At the PBEsol level, the band of the antisymmetric Si-H stretch of SiH2 bonded to Cl and Si (one mode per cell) at the reacting site after the step SiH2Cl2(g) → SiH2Cl* + Cl* (at an adatom and the nearest rest atom (bare Si and bare Si)) on clean Si(111)-2×2 with adatoms (1.5 nm² cell) (remark: the product may have lower forms) shows a harmonic vibrational frequency of 2147 cm^-1. According to r2SCAN, a F_O-H_i pair in α-quartz SiO2 (P3_221, no. 154) (charge 0, C1 symmetry, local vibrational mode: the 2nd highest of 4, a bend or wag of H across its bond to Si, in a phonon gap) (remark: its lab check passed, but had no case like this) has a harmonic frequency of 953 cm^-1 and an ω_harm (²⁸Si → ³⁰Si at one Si 1.44 Å from defect H) of 951 cm^-1.